Computed values

At the vdW-DF3-opt1 level, a (11-20)-oriented BaGa2Ir surface (R-3m) (6.4 Å thick film) shows a density of states within about 0.2 eV of the Fermi energy of 0.822 states/eV per atom.
At the TASK level, a (10-10)-oriented PdPt3 surface (P6_3/mmc) (9.4 Å thick film) (remark: doubtful) shows a density of states within about 0.2 eV of the Fermi energy of 1.081 states/eV per atom.
At the HSE level, a (0001)-oriented Hf3In3Zr surface (P6_3/m) (7.5 Å thick film) shows a density of states within about 0.2 eV of the Fermi energy of 0.836 states/eV per atom.
At the HSE level, a (100)-oriented AuBaSiZn2 surface (I4mm) (4.4 Å thick film) (remark: doubtful) shows a density of states within about 0.2 eV of the Fermi energy of 0.329 states/eV per atom.